DFT results

Cu2IrSc6 (space group Immm, orthorhombic) by r2SCAN meta-GGA => nearest neighbours (Cu–Cu) 2.27 Å, nearest neighbours (Sc–Cu) 2.64 Å, nearest neighbours (Sc–Ir) 2.73 Å
FrBrCl2 (space group R-3m, rhombohedral) by r2SCAN+rVV10 => nearest neighbours (Br–Cl) 2.41 Å, nearest neighbours (Fr–Cl) 3.51 Å
ZnPtPdMn (space group I-4m2, tetragonal) by r2SCAN meta-GGA => nearest neighbours (Mn–Pd) 2.68 Å, nearest neighbours (Mn–Pt) 2.68 Å, nearest neighbours (Pd–Zn) 2.68 Å
Ir3Cr2V (space group Cmmm, orthorhombic) by r2SCAN meta-GGA => nearest neighbours (Cr–Ir) 2.64 Å, nearest neighbours (V–Ir) 2.64 Å
Fe3CrP4 (space group Pm, monoclinic) by r2SCAN meta-GGA => nearest neighbours (Fe–P) 2.22 Å, nearest neighbours (Cr–P) 2.28 Å
K4Ac3US8 (space group R-3m) by r2SCAN+rVV10 => nearest neighbours (U–S) 2.88 Å, nearest neighbours (Ac–S) 2.98 Å, nearest neighbours (K–S) 3.23 Å
ZrS (space group I4_1md, tetragonal) by r2SCAN meta-GGA => nearest neighbours (Zr–S) 2.64 Å
In2AuSr (space group Cmcm, orthorhombic) by r2SCAN meta-GGA => nearest neighbours (Au–In) 2.87 Å, nearest neighbours (Sr–Au) 3.22 Å
Ba2K4GeP4 (space group Cc, monoclinic) by r2SCAN+rVV10 => nearest neighbours (Ge–P) 2.37 Å, nearest neighbours (K–P) 3.18 Å, nearest neighbours (Ba–P) 3.23 Å
Zn2Pt3Ti3 (space group Immm, orthorhombic) by r2SCAN meta-GGA => nearest neighbours (Pt–Zn) 2.66 Å, nearest neighbours (Ti–Pt) 2.72 Å, nearest neighbours (Ti–Ti) 2.73 Å
Mg12Y (space group I4/mmm, tetragonal) by r2SCAN meta-GGA => nearest neighbours (Mg–Mg) 2.93 Å, nearest neighbours (Y–Mg) 3.59 Å
Ru5NbTi4 (space group P4/mmm, tetragonal) by r2SCAN meta-GGA => nearest neighbours (Ti–Ru) 2.65 Å, nearest neighbours (Nb–Ru) 2.72 Å
Sr2AgGe (space group P21/m) by r2SCAN meta-GGA => nearest neighbours (Ag–Ge) 2.77 Å, nearest neighbours (Sr–Ag) 3.18 Å
KRbSiTe2Se (space group C2/m, monoclinic) by r2SCAN+rVV10 => nearest neighbours (Si–Se) 2.22 Å, nearest neighbours (Si–Te) 2.46 Å, nearest neighbours (K–Se) 3.25 Å, nearest neighbours (Rb–Se) 3.43 Å
RhMnCaGe2 (space group I-4m2, tetragonal) by r2SCAN meta-GGA => nearest neighbours (Mn–Ge) 2.49 Å, nearest neighbours (Rh–Ge) 2.49 Å, nearest neighbours (Ca–Ge) 3.15 Å
Mo3Nb (space group Fm-3m, cubic) by r2SCAN meta-GGA => nearest neighbours (Mo–Mo) 2.76 Å, nearest neighbours (Nb–Mo) 2.76 Å
La3Ag2In2 (space group C2/m) by r2SCAN meta-GGA => nearest neighbours (Ag–Ag) 2.83 Å, nearest neighbours (Ag–In) 2.88 Å, nearest neighbours (La–Ag) 3.19 Å
InZn2Ca2 (space group Immm, orthorhombic) by r2SCAN meta-GGA => nearest neighbours (Zn–Zn) 2.50 Å, nearest neighbours (Zn–In) 2.77 Å, nearest neighbours (Ca–Zn) 3.21 Å
Rb3ScSi2O7 (space group P63/mmc) by r2SCAN meta-GGA => nearest neighbours (Si–O) 1.63 Å, nearest neighbours (Sc–O) 2.15 Å, nearest neighbours (Rb–O) 2.80 Å
AmK2F6 (space group Immm, orthorhombic) by r2SCAN meta-GGA => nearest neighbours (Am–F) 2.17 Å, nearest neighbours (K–F) 2.67 Å
Na2SnF4 (space group C2/c) by r2SCAN meta-GGA => nearest neighbours (Sn–F) 2.11 Å, nearest neighbours (Na–F) 2.23 Å
K3LaU2S6 (space group C2/m) by r2SCAN+rVV10 => nearest neighbours (U–S) 2.83 Å, nearest neighbours (La–S) 2.90 Å, nearest neighbours (K–S) 3.17 Å
SnCuLaSe3 (space group Pnma, orthorhombic) by r2SCAN meta-GGA => nearest neighbours (Cu–Se) 2.41 Å, nearest neighbours (Sn–Se) 2.84 Å, nearest neighbours (La–Se) 2.94 Å
FeAl2S4 (space group I-4) by r2SCAN meta-GGA => nearest neighbours (Al–S) 2.26 Å, nearest neighbours (Fe–S) 2.35 Å
Sr5P4 (space group Cmce) by r2SCAN+rVV10 => nearest neighbours (P–P) 2.31 Å, nearest neighbours (Sr–P) 3.03 Å
V2MoPd9 (space group P4/mmm) by r2SCAN meta-GGA => nearest neighbours (V–Pd) 2.71 Å, nearest neighbours (Pd–Pd) 2.74 Å, nearest neighbours (Mo–Pd) 2.76 Å
Mg6AgGa2 (space group C2/m) by r2SCAN meta-GGA => nearest neighbours (Mg–Ag) 2.79 Å, nearest neighbours (Mg–Ga) 2.84 Å
Cu4AgAl3 (space group Pmma) by r2SCAN meta-GGA => nearest neighbours (Cu–Al) 2.54 Å, nearest neighbours (Cu–Ag) 2.66 Å
Al2Ni4Y2Ca (space group C2/m, monoclinic) by r2SCAN meta-GGA => nearest neighbours (Ni–Al) 2.37 Å, nearest neighbours (Y–Ni) 2.80 Å, nearest neighbours (Ca–Ni) 2.82 Å
Na-ordered P2-Co2NaO4 (space group Pmmn, orthorhombic) by r2SCAN+U => nearest neighbours (Co–O) 1.87 Å, nearest neighbours (Na–O) 2.35 Å
ZnNi6Ti (space group P4/mmm, tetragonal) by r2SCAN meta-GGA => nearest neighbours (Ni–Ni) 2.51 Å, nearest neighbours (Ni–Zn) 2.51 Å, nearest neighbours (Ti–Ni) 2.51 Å
PaTmS4 (space group P2/m, monoclinic) by r2SCAN+rVV10 => nearest neighbours (Pa–S) 2.60 Å, nearest neighbours (Tm–S) 2.70 Å